Within DFT-r2SCAN, the (21-31) twin boundary in hcp Zr (remark: r2SCAN puts another bulk phase lower; may depend on the cell's size; the boundary is a wide layer) is found to have a largest interstitial void radius, measured to the nearest nucleus of 2.26 Å.